Computed values

Within r²SCAN+rVV10, thallium triiodide (R-3m) is found to have an E_form of -0.32 eV atom⁻¹.
Within HSE06, defect chalcopyrite Al2HgSe4 is found to have an E_form of -0.83 eV atom⁻¹.
Within r2SCAN, MoNa4O5 (I4) is found to have an E_form of -2.06 eV atom⁻¹.
BiKRb2F6 (C2/m) was studied in HSE06, where its E_form equals -2.71 eV atom⁻¹.
Within PBE, AuYSi (P6_3mc) is found to have an E_form of -0.85 eV atom⁻¹.
Within r2SCAN, CoMgNaH6 (F-43m) is found to have an E_form of -0.14 eV atom⁻¹.
Within r2SCAN, CuPdH2 (R-3m) is found to have an E_form of 0.06 eV atom⁻¹.
lead iodide (Pmmn) was studied in r²SCAN+rVV10, where its E_form equals -0.69 eV atom⁻¹. Experimentally, PbI2 (trigonal, P-3m1) has a formation enthalpy of -175.5 kJ/mol (298 K).
ZrCsBrCl6 (C2/m) was studied in r²SCAN+rVV10, where its E_form equals -1.76 eV atom⁻¹.
BeNa2H4 (Fddd) was studied in r²SCAN+D3, where its E_form equals -0.30 eV atom⁻¹.
PtNa2H6 (Fm-3m) was studied in r2SCAN, where its E_form equals -0.44 eV atom⁻¹.
Within r²SCAN+rVV10, Zn5Au4K3 (P-3m1) is found to have an E_form of -0.21 eV atom⁻¹.
Within r²SCAN+rVV10, CsGeVO4 (P3m1) is found to have an E_form of -2.24 eV atom⁻¹.
SnV2C MAX phase was studied in PBEsol, where its E_form equals -0.42 eV atom⁻¹.
Within r²SCAN+rVV10, MgK2GeSe4 (I-42m) is found to have an E_form of -1.14 eV atom⁻¹.
SrP (Immm) was studied in r2SCAN, where its E_form equals -1.19 eV atom⁻¹.
Al3Ni2Ce3B (P-62m) was studied in r2SCAN, where its E_form equals -0.34 eV atom⁻¹.
Within LDA, CoLu (Pm-3m) is found to have an E_form of -0.28 eV atom⁻¹.
PtRhRe (I4mm) was studied in r2SCAN, where its E_form equals -0.17 eV atom⁻¹.
ReTi2Na3O9 (P2_1/c) (ISPIN = 1) was studied in r2SCAN, where its E_form equals -2.51 eV atom⁻¹.
Mg2LiO2 (R-3m) was studied in r²SCAN+rVV10, where its E_form equals -2.29 eV atom⁻¹.
Within r²SCAN+rVV10, NbCs3Se2S2 (Fmm2) is found to have an E_form of -1.42 eV atom⁻¹.
Zn2PtPd (P4/mmm) was studied in r2SCAN, where its E_form equals -0.62 eV atom⁻¹.
SnCs2H2F4 (C2/m) was studied in r²SCAN+rVV10, where its E_form equals -2.08 eV atom⁻¹.
Within r2SCAN, LuZnAsO (R-3m) is found to have an E_form of -1.96 eV atom⁻¹.
Within r²SCAN+rVV10, Na2Ge3P3 (C2/m) is found to have an E_form of -0.32 eV atom⁻¹.
Within r2SCAN, Zr7F26 (Ibam) is found to have an E_form of -3.92 eV atom⁻¹.
Within r2SCAN, Li3ScB2O6 (P-3) is found to have an E_form of -2.77 eV atom⁻¹.
Within r2SCAN, Ga2Nb2C (R-3m) is found to have an E_form of -0.47 eV atom⁻¹.
Within r2SCAN, Pt3MgCa2 (R-3m) is found to have an E_form of -0.97 eV atom⁻¹.
GaMgSbTe (R3m) was studied in r²SCAN+rVV10, where its E_form equals -0.53 eV atom⁻¹.
PbBa2SbO6 (Fm-3m) was studied in r2SCAN, where its E_form equals -2.17 eV atom⁻¹.